| Crystal | Symmetry | Case | Functional | Remark | Result |
|---|---|---|---|---|---|
| BaGd2PdO5 | P4/mbm | (101) surface, 8.7 Å film | HSE03 | - | electron affinity χ 2.8 eV |
| Pt7PdGe2Si6 | Pm | neutral Pt vacancy (site 2 of 7), 32-atom cell, from the pure elements | r2SCAN+D3(BJ) | - | formation energy E_f 2.4 eV |
| (110)-oriented monoclinic Ca2Ti2SnO8 surface | C2/m | slab thickness = 15.8 Å | HSE06 | doubtful: it includes the strain energy of another functional's geometry | surface energy σ 0.9 J/m2 |
| MgLa2Al | P4/mmm | Si substituting for Al, 1 in 8 | r2SCAN | - | substitution energy E_sub -0.4 eV |
| trigonal Mo3VSe7Te | P3m1 | Sb_Se (site 7 of 7), 14.3% Sb substitution | HSE06+D3(BJ) | - | net spin magnetic moment per cell 1.927 Bohr magnetons; highest spin magnetic moment among all atomic sites 1.369 Bohr magnetons |
| trigonal HfTaV | P3m1 | - | PBEsol | - | unit-cell edge length a 4.528 Å; cell length c 2.932 Å; mass density 13.09 g/cm^3; average nearest-neighbour interatomic distance 2.738 Å; mean separation ⟨d⟩ between vanadium and its 11 closest neighbors 2.918 Å |
| RuNi3Al4 | Cmmm | Au substituting for Ru, 1 in 4 | optPBE-vdW | - | substitution energy E_sub 1.2 eV |
| monoclinic ScHOSe | P2_1/m | - | MACE-MPA-0+D3(BJ) (machine-learned potential) | - | atomic volume 14 Å³ per atom |